- self-trapped holes (a peroxide at charge +2) in amorphous Ga-Zn oxide (Ga:Zn = 5:1), on atoms within a few Å of an O site at the top of the valence band, originally bonded to Ga at 1.90 Å, Ga at 1.90 Å, Zn at 2.07 Å, Ga at 2.29 Å: DD-PBE0 (remark: a learned potential made the glass; not checked against measurements, and a related check on crystals missed; a single hole may be bound too weakly; one site in one model) (+2/+1) double donor level below the conduction band 2.57 eV, (+1/0) donor level below the conduction band 3.41 eV, (+2/+1) double donor level above the valence band 2.24 eV, (+1/0) donor level above the valence band 1.40 eV
- W(110) (clean surface), reaction HfCp2Me2 → C12H15Hf* + H* (by C-H scission; HfCp2Me2 = bis(cyclopentadienyl)dimethylhafnium), 1.13 nm² cell, gas at 10 Pa: transition-state theory on optB88-vdW//r2SCAN+rVV10 (remark: r2SCAN+rVV10 missed its lab check on sticking probabilities; a higher saddle may lie on the way; a lower path may exist; other bonds change too; with estimated vibrations) common logarithm of the rate coefficient for the reverse process (per second) at 250 °C -13.9
- Si-H bond oxidation by aqueous HO2⁻ (SiGe cluster model Si(GeH3)(SiH3)(OH)-H), 3 further explicit waters, etchant at 1 mol/L, multistep oxidation: ωB97M-V/SMD//B3LYP-D4 (remark: this method missed its lab check; the change with temperature is unreliable) effective activation Gibbs energy at 80 °C (maximum rise above the lowest preceding minimum, reactants included) 64.9 kJ mol⁻¹, log10 of the per-bond transition state theory rate in s⁻¹ at 80 °C in 1 M etchant 3.3
- a 5-atom Ni cluster on bare α-Al2O3(0001), unreacted with the surface: r2SCAN+rVV10 (remark: this method missed its lab check; the flat form isn't level) energy of the heaped or upright form less the flat-lying form 0.94 eV
- HfO2 in the polar orthorhombic Pca2_1 structure with Gd replacing 6.25% and Ce replacing 3.12% of the cations, charge-balanced by vacancies on 1.56% of the O sites, stress-free, one quasi-random Hf29Gd2CeO63 cell, single domain, axis 1 the long one and 3 along the polarization as counted from fluorite: r2SCAN+rVV10 (remark: not checked against measurements) stiffness matrix element C44 89 GPa, stiffness matrix element C55 85 GPa, stiffness matrix element C66 119 GPa
- gaseous [Lu(NEt2)3]2: PBE0-D3(BJ) shortest Lu-N bond length (center to ligand) 2.121 Å, longest lutetium-nitrogen distance from centre to ligand 2.335 Å, intrinsic atomic orbital charge on the central Lu 1.10 e, QTAIM charge on the central Lu 2.07 e, d(M···M), M = central atom 3.389 Å
- polar Pca2₁ orthorhombic ZrO2, (111) film at -2% biaxial strain: DFT (r2SCAN) (remark: not checked against measurements) unit-cell parameter a 5.238 Å, unit-cell dimension along the b axis 5.037 Å, c-axis length 5.066 Å
- gaseous Ir(Me-amd)(cod)⁺, doublet, cation of: (1,5-cyclooctadiene)(N,N'-dimethylacetamidinato)iridium: ωB97X-D3(BJ) distance from central Ir to ligand N 2.033 Å, distance from central Ir to ligand C 2.164 Å, N–Ir–N interatomic angle 64 °, N-Ir-cod angle 148 degrees
- zircon (ZrSiO4), V_{O}–V_{Si} pair, charge -2, atom: O with 2 Zr at 1.92 to 2.02 Å, 1.7 Å from the defect: r2SCAN ΔSCF (remark: such values missed their lab check) O 1s binding energy shift with respect to the pristine bulk -2.81 eV, initial-state contribution to the O 1s core-level shift relative to the perfect crystal -2.16 eV, ΔEB(O 1s) due to final-state effects (vs. the pristine host) -0.65 eV
- interstitial H near the a-Al2O3/a-InGa3Zn2O8 interface, 2.4 Å into the amorphous Al2O3 from interface 2, bonded to 1 O at charge +1, bonded to 2 Al at charge -1: DFT (r2SCAN) (remark: one site in one model; the same calculation in HSE06 missed its lab check) Hubbard U of the defect level, U_eff, with q = 0 as the middle charge state -3.16 eV
- subsurface nitrogen occupying an interstitial position in Pt(111), the most weakly bound atom of an adsorbed layer of 4.2 N atoms/nm² (2 per cell), with the others left on the surface, most stable site 2.15 to 4.3 Å deep: rev-vdW-DF2 z(N) − z(top atoms of clean surface) -2.80 Å, N–Pt nearest-neighbour distance 1.92 Å, minimum separation between this N and the remaining N adatoms 4.07 Å, Bader charge on N -0.63 e
- methylated amorphous SiO2 with 2.8 Si-CH3/nm² and 1.4 OH/nm² (model of SiOCH), reaction C-H* + RuO4 → C-(RuO4·H)* at a full inhibitor layer of butyl(dimethylamino)dimethylsilane (bound by SiMe2(nBu)(NMe2) + H* → SiC6H15* + C2H7N; 0.7 per nm²), 1.45 nm² cell, gas at 10 Pa: transition-state theory on optB88-vdW//r2SCAN+rVV10 (remark: not checked against measurements; one patch of a glass that a learned potential made; the slab may have a lower form; with estimated vibrations) common logarithm of the forward reaction rate coefficient (per second, from the adsorbed state) at 250 °C -0.2
- the reaction Ta(N(CH3)2)3(NH3)* → Ta(HN(CH3)2)(N(CH3)2)2(NH2)* on N-terminated ε-TaN(10-11): RPBE//rev-vdW-DF2 (remark: this method puts whole depositions too far uphill) reaction energy at infinite separation of the adsorbed species -0.22 eV
- gas-phase dissociative electron attachment e⁻ + Ir(NMe2) → Ir + NMe2⁻: r2SCAN-D4//ωB97X-D3(BJ) (remark: not checked against measurements) 0 K thermochemical threshold energy 2.53 eV
- CH3CH2I adsorbed on the Ru (0001) facet: rev-vdW-DF2 (remark: this method missed its lab check) energy of adsorption (negative = exothermic) -1.43 eV, E_form (ref. CH4(g), HI(g), H2(g)) -0.20 eV
- amorphous phase of In-Ga-Zn-O with 2:1:1 cation stoichiometry, In atom (bonded to 6 O; 2.82 Å from the defect) at interstitial H (charge +1; as a hydroxyl; nearest metals Zn at 2.5 Å, Ga at 2.5 Å, In at 2.6 Å, Ga at 2.7 Å and In at 2.8 Å): HSE06 on r2SCAN geometries (remark: such values missed their lab check, which had only other elements; a learned potential made the glass; the sign means little, as η is near 1) ¹¹⁵In quadrupolar coupling constant C_Q -107 MHz
- 4H-SiC, point defect Ta_{i}, with the pure elements as reservoirs: rev-vdW-DF2 with HSE06 band edges (remark: a lower state may be missing; not checked against measurements) formation energy with the Fermi level at midgap 9.50 eV, defect charge state q (EF at midgap) 2 e
- polar Pca2₁ phase of ZrO2 with 18.8 cat.% Ti, stress-free, one quasi-random Zr26Ti6O64 cell: DFT (LDA) (remark: not checked against measurements; uncertain, as one strain is very soft) K_VRH 190 GPa, polycrystalline shear modulus in the Hill approximation 101 GPa
- bare Cu(111) slab, Br atom (in BBr2; bonded to B, and to Cu of the surface) of reacted BBr3 (split into BBr2 (on Cu) and Br (on Cu)), coverage 1.14 per nm²: PBEsol ΔSCF on r2SCAN+rVV10 geometries (remark: not checked against measurements; other products may be lower) Br 3d5/2 BE shift (after adding the work function of the surface without adsorbates, reference: Br attached to B in BBr3 vapor) -2.49 eV
- gaseous AsCl2, name: arsenic dichloride: ωB97M-V//ωB97X-D3(BJ) (remark: a ground state's spin is unsure) anion relaxation energy (E_relaxed − E_neutral geometry) -0.22 eV
- EtOH adsorbed on Si(100)-(2×1), with one H on each dimer atom, coverage 0.85 per nm², intact: RPA@PBEsol//r2SCAN+rVV10 (remark: not checked against measurements) adsorption energy, defined as E(adsorbate/surface) − E(surface) − E(free adsorbate) -0.23 eV
- beta-Si3N4 (P63/m), Sb on N's site, on the N site with 3 Si neighbours at a mean 1.74 Å, net spin 1 μB at charge +1 and 0 μB at charge 0: HISS (remark: it has rearranged away from the named sites; one charge is never the lowest (negative U); such values missed their lab check) vertical emission energy for radiative electron capture at charge state +1 3.03 eV, vertical photoionisation energy for electron release from charge state 0 5.67 eV, vertical emission energy for radiative capture of a hole by the defect in charge state 0 0.96 eV, vertical optical transition energy for hole ionization at q = +1 3.59 eV
- anatase TiO2 with 2 Er for Ti and 1 O vacancy in 16 formula units, lowest arrangement found, stress-free, space group P1, the ideal anatase cell's axes a ≤ b: r2SCAN+rVV10 (remark: not checked against measurements; the anatase cell is probably only metastable) cell parameter a 3.803 Å, length of lattice vector b 3.803 Å, cell length c 9.883 Å, formula unit volume Vfu 35.73 Å³, max. cell-angle deviation from 90° 0.1 °
- bare C54-TiSi2(001), C atom (bonded to 3 C, and to Ti of the surface) of intact adsorbed Pt(MeCp)Me3, coverage 0.64 per nm²: r2SCAN ΔSCF on r2SCAN+rVV10 geometries (remark: not checked against measurements; the thin slab distorts; the surface is metastable, as it has a lower form; partly dissociated, with a bond stretched by over 18%; at best metastable, as a reacted form is lower) core-level C 1s binding-energy shift (relative to C bonded to 3 C and Pt in gaseous Pt(MeCp)Me3, after adding the adsorbate-free surface's work function) -2.44 eV, initial-state part of the C 1s shift (relative to C bonded to 3 C and Pt in gaseous Pt(MeCp)Me3, after adding the adsorbate-free surface's work function) 0.20 eV, final-state (screening) part of the C 1s shift (relative to C bonded to 3 C and Pt in gaseous Pt(MeCp)Me3, after adding the adsorbate-free surface's work function) -2.64 eV
- amorphous phase of In-Ga-Zn-O with 5:1:6 cation stoichiometry, O atom (bonded to 1 In and 3 Zn at 1.90 to 2.17 Å), defect-free, quenched sample 4: DFT (r2SCAN) (remark: such values missed their lab check; a learned potential made the glass) ¹⁷O quadrupole coupling C_Q (eQV_zz/h) 1.90 MHz, ηQ 0.43
- pair of neutral Ca and Se atoms in vacuum, lowest electronic state found, relative to the separate atoms: scalar-relativistic ωB97M-V (remark: not checked against measurements) pair interaction energy at an interatomic distance of 0.6 Å 694.0 eV, pair interaction energy at an interatomic distance of 0.7 Å 425.9 eV, pair interaction energy at an interatomic distance of 0.8 Å 276.1 eV, pair interaction energy at an interatomic distance of 0.9 Å 182.5 eV, pair interaction energy at an interatomic distance of 1 Å 120.7 eV, pair interaction energy at an interatomic distance of 1.1 Å 79.68 eV
- a-InGaZnO4 (low density, 5.24 g/cc), H atom (of a hydroxyl; nearest O at 0.987 and 1.78 Å; its O has In at 2.13 Å (which has 5 O), In at 2.19 Å (6 O)) at interstitial H (charge +1; as a hydroxyl; nearest metals In at 2.6 Å, In at 2.6 Å, In at 2.9 Å, Ga at 3.1 Å and In at 3.1 Å): DFT (r2SCAN) (remark: such values missed their lab check, which had only other elements; a learned potential made the glass) C_Q(²H) 0.226 MHz, ηQ 0.12
- the transition state of the gas-phase silylation Si(CH3)3(N(CH3)2) + Si2H6 → CH3N(CH3)Si(CH3)2SiH3 + SiH3CH3, singlet path: ωB97X-D3(BJ) length of the forming Si–C bond 2.04 Å, Mayer bond order of the developing silicon–carbon bond 0.67
- monoclinic (P21/c) Hf0.5Zr0.5O2 with Y on 12.5% of the cation sites and compensating vacancies on 3.12% of the O sites, stress-free, one quasi-random Hf14Zr14Y4O62 cell: r2SCAN+rVV10 (remark: not checked against measurements) K_VRH 186 GPa, polycrystalline shear modulus in the Hill approximation 89 GPa
- interstitial N2 in an amorphous In–Ga–Zn oxide with atomic ratio In:Ga:Zn = 4:2:3, at a site beside a void where it rests at charge 0 as an N2 molecule, with N bonded to no metal, and N bonded to no metal, Fermi level at the conduction band minimum, against N2 gas: HSE06 (relaxed in HSE06) (remark: a learned potential made the glass; not checked against measurements; without dispersion; one site in one model) energy of formation for charge state 0 2.35 eV
- the reaction MoO2I2* → MoO2I* + I* on Mo(321): harmonic transition-state theory on r2SCAN+rVV10//rev-vdW-DF2 (remark: the same calculation in rev-vdW-DF2 missed its lab check on barriers; it probably has a faster way to split) log10(k1/s⁻¹), forward step, T = 200 °C 10.9, log10(k1/s⁻¹), forward step, T = 300 °C 11.2, log10(k1/s⁻¹), forward step, T = 400 °C 11.4, log₁₀(k_−1/s⁻¹), reverse step, per site with θ = 1 for each reacting adsorbate, T = 300 °C 9.4, common logarithm of the reaction probability per molecule striking the surface from the gas at 300 °C 0.0
- the reaction SiN(CH3)2* → N(CH3)2* + Si* on Si-terminated Mo5Si3(110): harmonic transition-state theory on rev-vdW-DF2 (remark: this method missed its lab check on barriers) log10(k1/s⁻¹), forward step, T = 200 °C 0.4, log10(k1/s⁻¹), forward step, T = 300 °C 2.3, log10(k1/s⁻¹), forward step, T = 400 °C 3.7, log₁₀(k_−1/s⁻¹), reverse step, per site with θ = 1 for each reacting adsorbate, T = 300 °C 3.8